Computed values

TM run on NpO2 (Fm-3m), La substituting for Np, 1 in 8 finished: total spin moment per cell = 20 μB, maximum spin magnetic moment on a single atom = 2.942 μB
hybrid DFT (HSE06) run on MnPSe4 (C2/m), Cl substituting for Se (next to 1 Mn and 2 P), 1 in 24 finished: total spin moment per cell = 14.41 μB, maximum spin magnetic moment on a single atom = 3.613 μB
DFT (r2SCAN) run on monoclinic Y₂HfO₅ (C2/c), Va_Y⁰, simulation box of 32 atoms finished: total spin moment per cell = 3 μB, maximum spin magnetic moment on a single atom = 0.805 μB
r2SCAN+rVV10 run on Cs2CaMnF6 (Fm-3m), Cl substituting for F, 1 in 18 finished: total spin moment per cell = 15 μB, maximum spin magnetic moment on a single atom = 4.455 μB
BLYP run on hexagonal Li₂Ba₂PSb (P-6m2), Va_P⁰, simulation box of 24 atoms (remark: doubtful: the moment doesn't fit the electron count, so bands are partly filled on this k-mesh) finished: total spin moment per cell = 0.761 μB, maximum spin magnetic moment on a single atom = 0.096 μB
mTASK run on orthorhombic LiScTi₂O₆ (Pmc2₁), Ti_Sc⁰, simulation box of 40 atoms finished: total spin moment per cell = 1 μB, maximum spin magnetic moment on a single atom = 0.963 μB
r2SCAN-L run on Mg3VO4 (Pm-3m), Cr substituting for V, 1 in 4 finished: total spin moment per cell = 1 μB, maximum spin magnetic moment on a single atom = 3.538 μB
DFT (PBEsol) run on monoclinic In₅Ga₃As₈ (Pm), Sn_As (site 4 of 8), substituted fraction x = 1/16 (remark: doubtful: the moment doesn't fit the electron count, so bands are partly filled on this k-mesh) finished: total spin moment per cell = 0.614 μB, maximum spin magnetic moment on a single atom = 0.111 μB
HSE12s run on Ti4CrAlN2 (P-6m2), neutral Al vacancy, 32-atom cell finished: total spin moment per cell = 15.45 μB, maximum spin magnetic moment on a single atom = 3.581 μB
DFT (r2SCAN) run on tetragonal WO3 (P4/ncc), Li substituting for W, 1 in 8 (remark: doubtful: the moment doesn't fit the electron count, so bands are partly filled on this k-mesh) finished: total spin moment per cell = 2.546 μB, maximum spin magnetic moment on a single atom = 0.629 μB
hybrid DFT (HSE06) run on cubic LaFe₂ (Fd-3m), Oᵢ⁰, simulation box of 24 atoms (remark: doubtful) finished: total spin moment per cell = 34.78 μB
DFT (PBEsol) run on Ra2TeF2 (I4/mmm), Sb substituting for Te, 1 in 5 finished: total spin moment per cell = 1 μB
hybrid DFT (HSE06) run on trigonal MnNiSe₂ (P-3m1), Va_Se⁰, simulation box of 36 atoms (remark: doubtful) finished: total spin moment per cell = 29 μB, maximum spin magnetic moment on a single atom = 4.424 μB
TASK run on chalcopyrite ZnSiP₂, Pb_Zn, substituted fraction x = 1/8 (remark: doubtful) finished: total spin moment per cell = 0.039 μB
DFT (r2SCAN) run on trigonal Na₂ThF₆ (P-31m), Naᵢ⁰, simulation box of 27 atoms finished: total spin moment per cell = 0.926 μB, maximum spin magnetic moment on a single atom = 0.234 μB
r2SCAN+rVV10 run on orthorhombic Mg₂InSbN₄ (Pmn2₁), Na_Mg, substituted fraction x = 1/16 finished: total spin moment per cell = 1 μB, maximum spin magnetic moment on a single atom = 0.578 μB